DFT results

orthorhombic AgTaMoS4 (Cmcm, No. 63) | r2SCAN | shear modulus 31 GPa | E 82 GPa
orthorhombic La2Ni2Al (Immm, No. 71) | r2SCAN | shear modulus 24 GPa | E 64 GPa
YZr2O5Cl (P21/c) | r2SCAN+rVV10 | shear modulus 55 GPa | E 137 GPa
ZrZnGe (Pnma) | r2SCAN | shear modulus 72 GPa | E 181 GPa
OsIrSiP7 (P21) | r2SCAN | shear modulus 118 GPa | E 286 GPa
monoclinic TaNi2Pd (P21/m, No. 11) | r2SCAN | shear modulus 98 GPa | E 258 GPa
Nb2S5 (P321) | r2SCAN+D4 | shear modulus 5 GPa | E 14 GPa
orthorhombic ordered Ba0.5Sr0.5Zr4Tc3Bi (Pmma, No. 51) | r2SCAN | shear modulus 40 GPa | E 101 GPa